First-principles data

We ran r²SCAN+U, with HSE06's ε∞ on TaNiNdCaO₆ (P2₁) and found that its highest zone-centre vibrational frequency including the LO shift is 788 cm^-1.